{"compound": "SrSc₂O₂", "space_group": "R3̄m", "method": "r2SCAN", "density [g/cm³]": 4.39, "decomposition energy (negative if stable) [meV/atom]": 210, "cohesion energy [eV atom⁻¹]": 5.47, "DOS at the Fermi level [per eV per atom]": 0.21}
{"compound": "TaRe₂C₂", "space_group": "R3̄m", "system": "(101̄1) surface plane", "method": "r2SCAN", "work function [eV]": 4.89}
{"compound": "Li₂CuFeRh₄O₉", "space_group": "P6̄m2", "method": "r²SCAN+U", "mean atomic volume [Å³ per atom]": 10.4}
{"compound": "La₅YGe₄", "space_group": "Cc", "method": "r2SCAN", "mean atomic volume [Å³ per atom]": 29.9}
{"compound": "La₃Ni₄", "space_group": "Cmcm", "system": "(001) surface plane, nonmagnetic calculation", "method": "r2SCAN", "work function [eV]": 2.61}
{"compound": "HfTiMn4", "space_group": "R3m", "system": "(01-12) surface", "method": "r2SCAN", "specific surface energy [J/m²]": 2.27}
{"compound": "Al₂TiO₅", "space_group": "Pnna", "method": "r2SCAN", "net magnetic moment μ [μB per atom]": 0.00}
{"compound": "K₃ZrSeBrF₄", "space_group": "I4mm", "method": "r2SCAN", "E_form [eV atom⁻¹]": -2.90}
{"compound": "Lu₄FeSbO₁₀", "space_group": "Pm", "method": "r²SCAN+U", "shear elastic modulus [GPa]": 89, "elastic modulus [GPa]": 228}
{"compound": "CsNi₃Ag₅", "space_group": "P4/nmm", "method": "r2SCAN", "mean atomic volume [Å³ per atom]": 19.2}
{"compound": "NaSrNbVO₆", "space_group": "P2₁", "method": "r2SCAN", "mean atomic volume [Å³ per atom]": 11.8}
{"compound": "Hf₇VPd₈InSn₇", "space_group": "F4̄3m", "method": "r2SCAN", "mean atomic volume [Å³ per atom]": 20.9}